Computed values

amorphous indium gallium zinc oxide with an atomic ratio of In:Ga:Zn = 4:1:1, In atom (bonded to 6 O; to 7 O without the defect; 2.58 Å from the defect) at an O vacancy holding one H (charge +1; as H on metal; the missing O was bonded to 3 In and 1 Zn; nearest metals In at 2.2 Å, In at 2.3 Å, Zn at 2.5 Å, In at 2.6 Å and Ga at 3.3 Å) by r2SCAN meta-GGA (remark: such values missed their lab check, which had only other elements; a learned potential made the glass; the sign means little, as η is near 1) => QCC C_Q for In-115 -211 MHz, quadrupole asymmetry parameter η 0.93
amorphous indium zinc oxide with an atomic In:Zn ratio of 2:1, In atom (with a share of the trapped electrons; neighbours O at 2.11, 2.12, 2.18 and 2.28 Å; nearest metal Zn at 3.07 Å; 2.79 Å from the defect) at interstitial H (charge -1; as a hydroxyl; nearest metals Zn at 2.4 Å, Zn at 2.7 Å, Zn at 2.7 Å, In at 2.8 Å and In at 2.9 Å) by LAK on r2SCAN geometries (remark: such values missed their lab check, which had only other elements; a learned potential made the glass; it may ionize in a larger cell; metals trap two of the electrons, and in HSE06 such forms are almost never as stable as charge +1; includes a lasting rearrangement of the glass) => QCC C_Q for In-115 184 MHz, quadrupole asymmetry parameter η 0.60
amorphous indium gallium oxide with an atomic In:Ga ratio of 2:1, In atom (bonded to 6 O; 3.79 Å from the defect) at an O vacancy holding two H (charge 0; as two H on metals; the missing O was bonded to 1 In and 2 Ga; nearest metals Ga at 1.9 Å, Ga at 2.0 Å, In at 2.5 Å, In at 3.1 Å and In at 3.3 Å) by HSE06 on r2SCAN geometries (remark: such values missed their lab check, which had only other elements; a learned potential made the glass) => QCC C_Q for In-115 -242 MHz
amorphous indium zinc oxide with an atomic In:Zn ratio of 5:1, In atom (bonded to 5 O at 2.07 to 2.28 Å) (the higher in coupling of 2 such), sample 6, generated by quenching, no defect introduced by r2SCAN with semicore states (remark: such values missed their lab check, which had only other elements; a learned potential made the glass) => QCC C_Q for In-115 -135 MHz
amorphous indium gallium zinc oxide with an atomic ratio of In:Ga:Zn = 3:1:1, In atom (bonded to 6 O at 2.09 to 2.54 Å), sample 8, generated by quenching, no defect introduced by LAK on r2SCAN geometries (remark: such values missed their lab check, which had only other elements; a learned potential made the glass; the sign means little, as η is near 1) => QCC C_Q for In-115 182 MHz
amorphous indium gallium oxide with an atomic In:Ga ratio of 3:1, In atom (bonded to 7 O; to 6 O without the defect; 2.70 Å from the defect) at interstitial H (charge +1; as a hydroxyl; nearest metals In at 2.7 Å, In at 2.7 Å, In at 2.8 Å, In at 2.9 Å and In at 3.0 Å) by LAK on r2SCAN geometries (remark: such values missed their lab check, which had only other elements; a learned potential made the glass; includes a lasting rearrangement of the glass; the sign means little, as η is near 1) => QCC C_Q for In-115 215 MHz
amorphous indium gallium zinc oxide with an atomic ratio of In:Ga:Zn = 3:2:1, In atom (bonded to 5 O; 2.92 Å from the defect) at an O vacancy holding two H (charge 0; as two H on metals; the missing O was bonded to 3 In and 1 Ga; nearest metals In at 2.1 Å, Ga at 2.2 Å, In at 2.4 Å, In at 2.4 Å and Ga at 3.7 Å) by r2SCAN meta-GGA (remark: such values missed their lab check, which had only other elements; a learned potential made the glass; the sign means little, as η is near 1) => QCC C_Q for In-115 189 MHz, quadrupole asymmetry parameter η 0.95
amorphous In-Ga oxide (In:Ga = 1:1), In atom (bonded to 5 O at 2.08 to 2.33 Å), defect-free, quenched sample 6 by r2SCAN with semicore states (remark: such values missed their lab check, which had only other elements; a learned potential made the glass) => QCC C_Q for In-115 -193 MHz
amorphous indium gallium zinc oxide with an atomic ratio of In:Ga:Zn = 2:1:3, In atom (bonded to 5 O and 1 H; to 6 O without the defect; 1.93 Å from the defect) at an O vacancy holding two H (charge 0; as two H on metals; the missing O was bonded to 2 In and 2 Zn; nearest metals In at 2.2 Å, In at 2.2 Å, Zn at 2.4 Å, Zn at 3.1 Å and Zn at 3.1 Å) by LAK on r2SCAN geometries (remark: such values missed their lab check, which had only other elements; a learned potential made the glass) => QCC C_Q for In-115 -120 MHz
amorphous In2O3, In atom (bonded to 6 O at 2.08 to 2.27 Å), sample 5, generated by quenching, no defect introduced by r2SCAN with semicore states (remark: such values missed their lab check, which had only other elements; a learned potential made the glass) => QCC C_Q for In-115 -209 MHz
low-density a-InGaZnO4 model with ρ = 5.53 g·cm⁻³, In atom (bonded to 5 O; 3.28 Å from the defect) at an O vacancy holding two H (charge 0; as two H on metals; the missing O was bonded to 3 In and 1 Ga; nearest metals Ga at 1.9 Å, In at 2.3 Å, In at 2.4 Å, In at 2.8 Å and Zn at 3.3 Å) by r2SCAN meta-GGA (remark: such values missed their lab check, which had only other elements; a learned potential made the glass; includes a lasting rearrangement of the glass) => QCC C_Q for In-115 171 MHz, quadrupole asymmetry parameter η 0.40
amorphous indium zinc oxide with an atomic In:Zn ratio of 1:2, In atom (bonded to 5 O; 2.78 Å from the defect) at interstitial H (charge -1; as a hydroxyl; nearest metals Zn at 2.2 Å, Zn at 2.5 Å, Zn at 2.6 Å, In at 2.8 Å and In at 2.9 Å) by LAK on r2SCAN geometries (remark: such values missed their lab check, which had only other elements; a learned potential made the glass; it may ionize in a larger cell; metals trap two of the electrons, and in HSE06 such forms are almost never as stable as charge +1) => QCC C_Q for In-115 239 MHz
amorphous indium gallium zinc oxide with an atomic ratio of In:Ga:Zn = 10:1:1, In atom (bonded to 5 O; 3.20 Å from the defect) at an O vacancy with one H 2.5 Å away (charge -1; as H on metal; the missing O was bonded to 2 In and 1 Ga; the metals nearest to the vacant site are In at 1.4 Å, Ga at 1.6 Å, In at 2.2 Å, In at 3.2 Å and In at 3.5 Å) by HSE06 on r2SCAN geometries (remark: such values missed their lab check, which had only other elements; a learned potential made the glass; metals trap two of the electrons, and in HSE06 such forms are almost never as stable as charge +1) => QCC C_Q for In-115 -257 MHz
amorphous In-Ga oxide (In:Ga = 1:2), In atom (with a share of the trapped electrons; neighbours O at 2.06, 2.12, 2.36 and 2.36 Å; nearest metal Ga at 2.60 Å; 3.05 Å from the defect) at interstitial H (charge -1; as a hydroxyl; nearest metals Ga at 2.5 Å, Ga at 2.6 Å, In at 2.8 Å, In at 3.0 Å and In at 3.1 Å) by HSE06 on r2SCAN geometries (remark: such values missed their lab check, which had only other elements; a learned potential made the glass; metals trap two of the electrons, and in HSE06 such forms are almost never as stable as charge +1; includes a lasting rearrangement of the glass) => QCC C_Q for In-115 -443 MHz, quadrupole asymmetry parameter η 0.83
amorphous indium gallium zinc oxide with an atomic ratio of In:Ga:Zn = 2:1:2, In atom (bonded to 5 O; 2.83 Å from the defect) at interstitial H (charge +1; as a hydroxyl; nearest metals Zn at 2.5 Å, Zn at 2.6 Å, In at 2.8 Å, In at 2.8 Å and In at 3.2 Å) by LAK on r2SCAN geometries (remark: such values missed their lab check, which had only other elements; a learned potential made the glass; includes a lasting rearrangement of the glass) => QCC C_Q for In-115 -214 MHz
amorphous indium zinc oxide with an atomic In:Zn ratio of 1:1, In atom (bonded to 4 O at 2.06 to 2.09 Å), sample 5, generated by quenching, no defect introduced by LAK on r2SCAN geometries (remark: such values missed their lab check, which had only other elements; a learned potential made the glass) => QCC C_Q for In-115 -204 MHz